Calculated properties

gaseous ZrCp2Cl2, name: dichlorobis(cyclopentadienyl)zirconium; ωB97X-D3(BJ); ∠(Cp_cent–Zr–Cp_cent) 129 degrees